crystal & symmetry & theory & E(lowest other structure found) − E(crystal) from an ML potential at its own optimized geometries [meV atom⁻¹] \\
\hline
tetragonal RbPd$_2$Bi$_2$ & #139 & the learned potential PET-MAD & -82 \\
YScCl3 & C2/m & the learned potential PET-MAD & 86 \\
orthorhombic AcBiI & #63 & the learned potential PET-MAD & 68 \\
rhombohedral RbAu$_5$P$_2$ & #160 & the learned potential PET-MAD & -162 \\
orthorhombic Zr$_2$Re$_4$Os$_3$ & #71 & the learned potential PET-MAD & -232 \\